Simulation summary

According to MACE-MPA-0 (machine-learned potential), MnTe2 (No. 205) has an average volume per atom of 25.0 Å³/atom.